First-principles data

1. clean rutile GeO2(110), ordered monolayer of the amine C10H6F17N (R-NH2 → RNH2*, R = 1H,1H,2H,2H-perfluorodecyl): BEEF-vdW on rev-vdW-DF2 geometries (remark: not checked against measurements; sensitive to the slab's thickness; a small difference, which magnifies errors) reaction energy per added molecule (on going from 2.24 to 2.80 per nm², negative if favourable) -2.2 eV, reaction energy per added molecule (on going from 2.80 to 3.74 per nm², negative if favourable) -0.7 eV